- interstitial O at the asymmetric 35.4° grain boundary (1 -4 1)/(-11 -4 5) (Σ27) in bcc W, site ranked 80 of 88 from the most stable by a learned potential, 0.78 solute atoms per nm²: RPBE (remark: not checked against measurements; it moved off that site as it relaxed) E_seg relative to the most stable site in bulk W (negative if bound) -0.88 eV
- Ni3Si (trinickel silicide) (Pm-3m), V_Ni–Ar complex, Ar in a 11Ni+1Si shell, one Si atom on an Ni site, vacancy-formation cost included, Ar gas and elemental Ni as reservoirs: RPBE on rescaled r2SCAN geometries (remark: not checked against measurements) E_sol (no ZPE) 8.55 eV, E_sol incl. r2SCAN ZPE 8.59 eV
- diffusion of the pair of substitutional B and a vacancy on Si sites along the coincidence interface of tetragonal WSi2(110) with Ti-terminated TiN(111), matched at 4:9 surface cells, rotated by 0.2°, TiN strained by 1.2% and 0.4%: DFT (PBEsol) (remark: the same calculation in r2SCAN missed its lab check; an idealized interface) E_seg relative to the same defect in bulk WSi2 (negative = bound) -1.16 eV
- α-cristobalite SiO2(101) with 4.9 Q³ silanols/nm², surface O atom (bonded to H and Si, and to Cu of the adsorbate; level with the adsorbate-free surface's top heavy atom) beside the adsorbed product of the step O-H* + Cu(dmap)2 → O-Cu(dmap)* + Hdmap (dmap = 1-dimethylamino-2-propoxo), at a coverage of 0.61/nm²: r2SCAN on r2SCAN+rVV10 geometries (remark: the product may have lower forms) O Bader charge (ground state) -1.47 e, q_Bader(O) with the core hole (hole charge included) -0.88 e
- hydroxylated monoclinic HfO2(-111), with 2.3 terminal OH and 2.3 bridging OH per nm², band of the antisymmetric Mo-O stretch of O bonded to Hf and Mo (one mode per cell) at the reacting site after the step O-MoO2Cl* + H2O → O-MoO2(OH)* + HCl (earlier: MoO2Cl2 binds at O-H and loses Cl as HCl), 1.3 nm² cell: r2SCAN+rVV10 (remark: the product may have lower forms) avg. bond length (stretching bonds) 1.789 Å, longitudinal interatomic force constant (Cartesian IFC) of the bond 28.7 eV/Å²
- vitreous SnO2, reaction Sn-O + H2O → Sn-OH + H-O of one molecule with one Sn-O bond, for one representative 2.05 Å Sn–O bond, attacked Sn coordinated by 6 O, leaving O by 3 Sn, at 102° and 130° to the breaking bond: r2SCAN on r2SCAN+rVV10 geometries (remark: barely checked against measurements; a learned potential made the glass; other bonds change too; probably about 0.2 eV too low, to judge by coupled cluster on molecules; the search is unsure in glasses with a metal; the attacked bond doesn't fully break; includes a lasting rearrangement of the glass) ΔE‡ (relative to the separated gas molecule and glass) 1.67 eV
- bare, unpassivated (10-10) GaN, O atom (bonded to O, and to Ga of the surface) of intact adsorbed O2, at a coverage of 1.01/nm²: r2SCAN on r2SCAN+rVV10 geometries (remark: less sure, as electrons probably drifted into a level that the hole pulls down) q_Bader(O) with the core hole (hole charge included) -0.34 e, ΔN_Bader of the adsorbate (core-hole state minus ground state, overestimates charge transfer) 0.52
- BCl3/H:4H-SiC(000-1), with each top-layer C bonded to a single H, non-dissociative adsorption, θ = 1.02 nm⁻²: ωB97M-V//r2SCAN+rVV10 (remark: not checked against measurements) energy of adsorption, negative when adsorption is favorable -0.40 eV
- amorphous-phase Ga2O3, O atom (bonded to 3 Ga; 3.52 Å from the defect) at interstitial H (charge -1; as a hydroxyl; nearest metals Ga at 2.4 Å, Ga at 2.5 Å, Ga at 2.8 Å, Ga at 3.0 Å and Ga at 3.0 Å): DFT (r2SCAN) (remark: such values missed their lab check; a learned potential made the glass; metals trap two of the electrons; includes a lasting rearrangement of the glass; the sign means little, as η is near 1) ¹⁷O quadrupolar coupling constant C_Q 4.83 MHz, quadrupolar asymmetry 0.99
- β-Si3N4(0001) with a mixed termination of 6.0 NH and 6.0 F per nm², etch step (*N)2SiF2 + COF2(g) → (*N)SiF3 + *N(COF) (COF2 breaking the Si-N back bond; once the site has reacted with 1 HF; the site also has a dative bond to *NH2), 1.50 nm² surface cell: HSE06-D3(BJ)//r2SCAN+rVV10 (remark: one edge is a state of the slab's back) calculated pre-reaction bandgap of the thin slab with surface states 5.00 eV, highest occupied level of the slab relative to the vacuum level before reaction -7.13 eV, E_LUMO (slab, before reaction, vs. vacuum) -2.13 eV, calculated gap between the highest occupied and lowest unoccupied levels of the thin slab at the TS, including surface states 4.97 eV, calculated band gap of the thin slab with adsorbed products, including surface states 4.97 eV
- vitreous Al3O3N, reaction Al-O + HBr → Al-Br + H-O of one molecule with one Al-O bond, single representative site, d(Al–O) = 1.76 Å, attacked Al coordination: 2 O + 2 N, leaving O coordination: 3 Al, ∠Al–O–Al = 93° and 137° to the breaking bond: PBE0-D3(BJ) on r2SCAN+rVV10 geometries (remark: a learned potential made the glass; the attacked bond doesn't fully break) calculated gamma-point energy gap of the simulation cell at the TS geometry 5.52 eV, calculated supercell band gap at Γ in the product state 5.59 eV
- single Ta atom adsorbed on clean NiAl(110): rev-vdW-DF2 (remark: the same calculation in r2SCAN+rVV10 missed its lab check on metal adatoms) adatom adsorption energy E_ads (gas-phase atom as zero, negative if bound) -5.342 eV
- CO2(ads) on Ni2Al3(10-11) with Al termination: RPBE//rev-vdW-DF2 (remark: the same calculation in rev-vdW-DF2 missed its lab check on binding energies) harmonic Gibbs free energy of adsorption at 10 Pa and 200 °C 0.00 eV, harmonic Gibbs free energy of adsorption at 10 Pa and 300 °C 0.26 eV, harmonic Gibbs free energy of adsorption at 10 Pa and 400 °C 0.51 eV
- P diffusion into the Si-terminated CoSi2(111) surface, 2.0 P/nm², most stable surface site → most stable subsurface site within the top 2.58 Å: r2SCAN+rVV10 on rescaled rev-vdW-DF2 geometries (remark: not checked against measurements; the thin clean slab is slightly more stable with its upper planes slid; the saddle leads to a state with a displaced host atom) overall activation barrier E_a (not ZPE-corrected) 3.56 eV
- MoSi2 (moly disilicide) (I4/mmm), diffusion of interstitial Cr: PBEsol on r2SCAN geometries (remark: not checked against measurements) migration barrier within the (001) plane 1.11 eV, migration energy for three-dimensional diffusion 1.46 eV
- cubic diamond (carbon), substitutional Ca atom, zero net charge: DFT (r2SCAN) (remark: rough, as its electronic state depends on the k-points) Ca off-site displacement Δr 0.46 Å
- Nb-substituted R3m InGaZnO4 (Ga-site fraction 4%, dopant density 4.9×10²⁰ cm⁻³), ordered uncharged dopants of point symmetry m, crystal with separate gallium and zinc layers, r2SCAN-optimized lattice of the undoped material, spin-orbit effects ignored: TASK on r2SCAN geometries (remark: not checked against measurements) calculated forbidden energy gap of the dopant-free host 2.669 eV
- pristine Rh(111), C atom (bonded to 3 H and N; one of 3 alike) of intact adsorbed AlH3(NMe3), at a coverage of 1.01/nm²: r2SCAN on r2SCAN+rVV10 geometries (remark: partly dissociated, with a bond stretched by over 18%; the hole is probably overscreened in this small cell; a charge-transfer final state, so the main line may lie higher) q_Bader(C) with the core hole (hole charge included) -0.83 e, ΔN_Bader of the adsorbate (core-hole state minus ground state, overestimates charge transfer) 0.58
- bare Ru(10-10) surface, recoil ejection of Ru from the surface, initial kinetic energy 17.2 eV on the highest Ru atom (Ru-Ru bonds to the surface: 8), velocity 50° from the outward normal at a random open azimuth, 0.92 nm² cell, 0 K, one trajectory: r2SCAN molecular dynamics attractive force drawing Ru back to the surface after 14.08 fs 0.79 eV/Å, attractive force drawing Ru back to the surface after 29.16 fs 0.15 eV/Å, attractive force drawing Ru back to the surface after 42.95 fs 2.11 eV/Å, attractive force drawing Ru back to the surface after 58.91 fs 3.07 eV/Å, attractive force drawing Ru back to the surface after 77.38 fs 2.66 eV/Å, attractive force drawing Ru back to the surface after 100.45 fs 2.21 eV/Å
- amorphous ternary oxide containing indium and gallium in a mole ratio of 1 to 5, O atom (neighbours Ga at 1.87 Å (which has 4 O), Ga at 1.90 Å (4 O), Ga at 2.03 Å (3 O); 2.57 Å from the defect) at an O vacancy holding one H (charge -1; as H on metal; the missing O was bonded to 1 In and 2 Ga; nearest metals In at 1.9 Å, Ga at 2.0 Å, Ga at 2.8 Å, Ga at 3.5 Å and Ga at 3.6 Å): HSE06 on r2SCAN geometries (remark: such values missed their lab check; a learned potential made the glass; it may ionize in a larger cell; metals trap two of the electrons, and in HSE06 such forms are almost never as stable as charge +1) ¹⁷O quadrupolar coupling constant C_Q 5.01 MHz, quadrupolar asymmetry 0.44
- CdMg3Te4 (P-43m), Ge-for-Te substitution, alloy with an ordered atomic arrangement: r2SCAN+rVV10 (remark: the spin is unsure) number of unpaired electrons per defect of charge +4 0.0, number of unpaired electrons per defect of charge +2 0.0, number of unpaired electrons per defect of charge +1 3, number of unpaired electrons per defect of charge 0 2, number of unpaired electrons per defect of charge -1 1, number of unpaired electrons per defect of charge -2 0.0
- ZrO2(-111) (monoclinic, hydroxylated, bridging OH at 4.5 nm⁻²), Cl atom (in Cl4Ta; bonded to Ta, and to Zr of the surface; accepting an H bond from O; Cl-Ta 2.47 Å, Cl-surface Zr 2.68 Å) of the adsorbed product of the step O-H* + TaCl5 → O-TaCl4* + HCl, at a coverage of 0.75/nm²: r2SCAN on r2SCAN+rVV10 geometries (remark: the product may have lower forms) Cl Bader charge (ground state) -0.65 e, q_Bader(Cl) with the core hole (hole charge included) 0.03 e, ΔN_Bader of the adsorbate (core-hole state minus ground state, overestimates charge transfer) 0.21
- amorphous ternary oxide containing gallium and zinc in a mole ratio of 1 to 2, O atom (bonded to 3 Ga and 1 Zn; to 3 Ga without the defect; 2.90 Å from the defect) at an O vacancy holding one H (charge +1; as H on metal; the missing O was bonded to 1 Ga and 2 Zn; nearest metals Ga at 1.7 Å, Zn at 2.0 Å, Zn at 2.1 Å, Ga at 3.0 Å and Zn at 3.4 Å): DFT (r2SCAN) (remark: such values missed their lab check; a learned potential made the glass) ¹⁷O quadrupolar coupling constant C_Q 2.53 MHz, quadrupolar asymmetry 0.58
- Nb (niobium metal) (Im-3m), vacancy-assisted Bi migration, on the Nb sublattice, in a pair with one Nb vacancy: optB86b-vdW on r2SCAN geometries (remark: the same calculation in r2SCAN missed its lab check on differences between solutes) diffusion activation energy at the equilibrium vacancy concentration 3.16 eV, E_a for diffusion at constant c_v 0.36 eV